Compound; Space group; Case; Method; Result
beta-SiC; -; Sr incorporated on the Si sublattice; DD-RSH-CAM; emission width at 300 K (electron capture at charge +1) 0.39 eV
2H-MoTe2; No. 194; Re incorporated on the Mo sublattice; DD-RSH-CAM; emission width at 300 K (hole capture at charge 0) 0.26 eV